{"compound": "β-SiC", "system": "Co_Si, 3C polytype, charge -1, spin 2, about D2d symmetry", "method": "DFT-HSE06", "net spin on all the C atoms [electrons]": 0.95, "net spin on all the Co atoms [electrons]": 2.82, "net spin on all the Si atoms [electrons]": 0.22}
{"compound": "C", "space_group": "Fd3̄m", "system": "N_C-V_C complex, charge 0, spin 1/2, about Cs symmetry", "method": "DFT-HSE06", "remark": "may be spin-contaminated", "net spin on all the C atoms [electrons]": 0.98, "net spin on all the N atoms [electrons]": 0.02}